{"formula": "gaseous YCl2(SH)", "case": "name: dichloro(sulfanyl)yttrium", "xc": "ωB97X-D3(BJ)", "Hirshfeld charge on Y [e]": 0.83, "charge on each chlorine atom by Hirshfeld partitioning [e]": -0.30, "Hirshfeld partial charge of the hydrosulfido ligand [e]": -0.24}
{"formula": "CHCCCH adsorbed on Mo(110)", "xc": "rev-vdW-DF2", "ΔE_ZPE upon adsorption [eV]": 0.01, "net adsorbate charge (Bader partitioning of the electron density) [e]": -1.98, "adsorbate-induced work function change, one adsorbate per 1.12 nm² [eV]": -0.28, "highest harmonic vibrational frequency of the adsorbate [1/cm]": 2945}
{"formula": "In/Ta co-substituted Pca2₁ ZrO2 (In on 12.5% of cation sites, Ta on 12.5% of cation sites)", "case": "no applied stress, Zr24In4Ta4O64 quasirandom supercell (one configuration), homogeneous reversal via polar-spacer layer interchange", "xc": "HSE06 on r2SCAN+rVV10 geometries", "remark": "another path to the same state is lower", "calculated energy gap (at the transition state) [eV]": 5.58}
{"formula": "elementary step CH2OH* + * → CHOH* + H* on tetragonal MoSi2(112) with Si termination", "xc": "optB88-vdW//rev-vdW-DF2", "remark": "the same calculation in rev-vdW-DF2 missed its lab check; the barrier may be too low, as DFT didn't follow the whole path", "barrier height from the adsorbed reactant to the transition state [eV]": 1.49}